* cubic CoSi2 (space group No. 225), Re replacing Co: RPBE (remark: not checked against measurements) formation energy relative to that of Re's most stable site (extreme Co-rich limit, where a native defect costs no energy) 1.09 eV, formation energy relative to that of Re's most stable site (extreme Si-rich limit, where a native defect costs no energy) 0.14 eV, formation energy relative to that of Re's most stable site (chemical potentials midway between their two extremes) 0.60 eV
* tetragonal MoSi2 (space group No. 139), Re replacing Si: DFT-r2SCAN (remark: not checked against measurements) formation energy relative to that of Re's most stable site (extreme Mo-rich limit, where a native defect costs no energy) 0.22 eV, formation energy relative to that of Re's most stable site (extreme Si-rich limit, where a native defect costs no energy) 9.08 eV, formation energy relative to that of Re's most stable site (chemical potentials midway between their two extremes) 4.65 eV